Simulation summary

| formula | case | theory | length of the newly formed Si-H bond in the product [Å] |
|---|---|---|---|
| Si(111) with one H bonded to every outermost Si atom | etch step (*Si)GeH2Cl + HF(g) + H2O(g) → *SiH + GeH2ClF(g) + H2O(g) (HF breaking the last Ge-Si back bond, with H2O as the proton's relay), 1.15 nm² cell | r²SCAN+rVV10 | 1.50 |